{"compound": "ScInGa2O6", "space_group": "R3, rhombohedral", "method": "WC", "energy of formation [eV per atom]": -2.2}